Computed values

formula  space group  theory  formation energy from the elements [eV per atom]
YPaPt4  Cmcm  r²SCAN  -1.20